First-principles data

formula  symmetry  system  theory  remark  effective (Arrhenius) formation energy at 300 °C (stoichiometric crystal) [eV]  effective (Arrhenius) formation energy at 300 °C (0.2 at.% excess Rh) [eV]  effective (Arrhenius) formation energy at 300 °C (0.2 at.% excess Si) [eV]
Rh2Si  Pnma, No. 62  rhodium vacancy defect (VRh), crystallographic site, multiplicity 4, oriented site-symmetry symbol .m., lowest-energy form of this kind found  PBEsol + dilute-defect thermodynamics  the same calculation in r2SCAN missed its lab check on diffusion in compounds  1.57  2.09  0.70